DFT results

compound	symmetry	case	theory	formation energy [eV per atom]	experiment
VZrF<sub>6</sub>	Fm-3m	-	DFT (r2SCAN)	-3.67	-
NiZr<sub>2</sub>Sb<sub>3</sub>	P-4m2	without spin polarization	DFT (r2SCAN)	-0.52	-
Co<sub>2</sub>FeMn	Fm-3m	-	DFT (r2SCAN)	-0.20	-
K2Ni3F12	R-3m	-	r2SCAN+U	-2.10	-
Mg<sub>3</sub>H<sub>21</sub>B<sub>5</sub>	Cc	-	DFT (r2SCAN)	-0.24	-
LuAP	P6<sub>3</sub>cm	-	hybrid DFT (HSE06)	-3.38	-
V2O2N	C2/c	-	DFT (r2SCAN)	-2.07	-
CrTiH<sub>4</sub>	C2/m	-	DFT (r2SCAN)	-0.19	-
Ga<sub>2</sub>Os<sub>5</sub>TaHf<sub>2</sub>	R-3m	-	DFT (r2SCAN)	-0.45	-
TiCoF<sub>6</sub>	R-3	-	r2SCAN+U	-3.17	-
(NS2Cl2)2(S2O6)	P-1	-	r2SCAN+D4	-0.47	-
Ni(NH3)2I2	C2/m	-	r2SCAN+rVV10	-0.46	Ni(NH3)2I2 (phase not stated): formation enthalpy -350 kJ/mol (single crystal)
Na2CoBr4	No. 65	-	r2SCAN+rVV10	-1.24	-
ScRuSi	Pnma	-	DFT (r2SCAN)	-0.94	-
Hg3CdSb4	Pc	-	DFT (r2SCAN)	0.00	-
manganese(III) oxychloride	P2<sub>1</sub>/m	-	r2SCAN+U	-1.68	-
kieserite-type NiSeO<sub>4</sub>·H<sub>2</sub>O	-	-	r2SCAN+U	-1.06	-
braggite (Pt<sub>3</sub>PdS<sub>4</sub>)	-	-	DFT (r2SCAN)	-0.50	-
Y<sub>2</sub>CaH<sub>4</sub>	P-3m1	-	DFT (r2SCAN)	-0.57	-
K2AgNiF6	P4/mbm	-	r2SCAN+U	-2.36	-
GaLuO<sub>3</sub>	R-3	-	DFT (r2SCAN)	-2.88	-
ZnHgSiS<sub>4</sub>	I-4	-	r2SCAN+rVV10	-0.66	-
Rb<sub>2</sub>P<sub>3</sub>	Fmmm	-	DFT (PBE)	-0.46	-
LuFeO2(OH)2	Cc	-	r2SCAN+U	-2.15	-
Al<sub>2</sub>GaN<sub>3</sub>	Cm	-	hybrid DFT (HSE06)	-1.19	-
Ni<sub>2</sub>RbP<sub>2</sub>	C2/c	-	r2SCAN+rVV10	-0.58	-
La2TeI2	P-3m1	-	r2SCAN+rVV10	-1.73	-
PbRaF<sub>6</sub>	R-3m	-	DFT (r2SCAN)	-2.94	-
Ca<sub>2</sub>Rb<sub>3</sub>H<sub>6</sub>	I4/mmm	-	DFT (PBE)	-0.27	-
Li4UO5	I4/m	-	r2SCAN+U	-2.70	formation enthalpy -2639.4 kJ/mol (298.15 K, solution calorimetry)
TlLiO<sub>2</sub>	I4<sub>1</sub>/amd	-	hybrid DFT (HSE06)	-1.07	-
VBa<sub>2</sub>O<sub>4</sub>	I4/mmm	-	DFT (r2SCAN)	-2.96	-